Computed values

| crystal | symmetry | functional | remark | E_form [eV per atom] |
|---|---|---|---|---|
| RbCdCl2Br | P4/mmm | HSE06 | - | -1.5 |
| Cd3Hg4SSe6 | Cm | r2SCAN | - | -0.5 |
| HfMoSi | P-62m | LDA | doubtful: it includes the strain energy of another functional's geometry | -0.7 |
| HfZr2Ru4Ge2Si2 | Immm | LDA | doubtful: it includes the strain energy of another functional's geometry | -0.7 |
| Hf3ScP4 | P3m1 | r2SCAN | - | -1.5 |
| SrNiPb2 | Cmcm | PBEsol | - | -0.3 |
| GaB3NPAs2 | Cm | PET-OMAD-S+D3(BJ) (machine-learned potential) | - | -0.1 |
| ordered GaSb0.25As0.75 | P6_3mc | PBEsol+D3(BJ) | doubtful: it includes the strain energy of another functional's geometry | -0.2 |
| WSeTe | P1 | MACE-MPA-0 (machine-learned potential) | doubtful: it includes the strain energy of another functional's geometry | -0.3 |
| Ti5Mo3C2N2 | C2 | AM05 | doubtful: it includes the strain energy of another functional's geometry | -0.8 |
| MnRh2WO8 | P2/m | r2SCAN | - | -1.6 |
| Hg3Zn5S6Se2 | P3m1 | optPBE-vdW | - | -0.6 |
| PtNi4 | I4/mmm | vdW-DF-C09 | doubtful: it includes the strain energy of another functional's geometry | 0.0 |
| VMnCoNi | Pmmm | PBEsol | doubtful | -0.2 |
| Sn6SiC | P3m1 | r2SCAN | - | 0.5 |
| Ni3N | P6322 | LDA | - | -0.2 |